Compound, Symmetry, System, Method, Theoretical VBM–CBM gap [eV], experiment
SrAu2GeO4, I222, -3% [010] uniaxial strain, AM05, 0.38, -
MnSO4, Cmcm, +4.5% shear strain between [010] and [100], HSE06 hybrid DFT, 4.83, -
ZrAu4, I4/m, -, MS1, 0.00, -
Cr2AgS4, Fd-3m, moments at tetrahedral angles, HSE06 hybrid DFT, 0.00, -
MoPt2, Immm, ε_biax = -2% in the (010) plane, r2SCAN meta-GGA, 0.00, -
AgSb2Br12, P-1, -, HISS, 0.00, -
6H-SiC, P6_3mc, +3.6% [11-20]/[1-100] shear strain, DD-RSH-CAM, 2.80, "unstrained SiC (6H, P63mc): band gap = 3.0 eV (300 K, indirect)"
NbTa5Mo6, Immm, 9 GPa, DFT (PBEsol), 0.00, -